| compound | case | theory | remark | Fermi level above EV at which the stable charge state changes between -1 and -2, with -2% biaxial strain in the (001) plane [eV] |
|---|---|---|---|---|
| 4H-SiC | boron–aluminum complex (B_Si–Al_Si), lowest formation energy configuration for each q | HSE06 | the pair may not be bound; its two charges lie on unlike sites or axes; it may have changed its form; not checked against measurements | 0.971 |